Calculated properties

Formula  Space group  Theory  Formation energy per atom [eV per atom]
lutetium telluride (Lu$_2$Te$_3$)  Fddd  r2SCAN+D4  -1.56
barium bismuth manganese fluoride (Ba$_3$BiMnF$_5$)  R$\bar{3}$m  r2SCAN+U  -3.24